Calculated properties

crystal	space group	system	functional	remark	e²Qq/h (¹⁴N) [MHz]
sinoite (Si2N2O)	-	Al substituting for Si adjacent to H in an interstitial position, charge -1, spin 1/2, about C1 symmetry, nucleus: N with 2 Si at 1.68 Å and 1 Al at 1.84 Å, 2.46 Å from the atom with the most spin	PBEsol on HSE06 geometries	this charge is never the stable one; the sign means little, as η is near 1	-1.29
β-Si3N4	P63/m	interstitial N, charge 0, spin 1/2, about Cs symmetry, nucleus: N with 1 N at 1.31 Å and 2 Si at 1.70 to 1.75 Å, part of the defect, 1.31 Å from the atom with the most spin	DD-PBE0 on HSE06 geometries	the sign means little, as η is near 1	2.85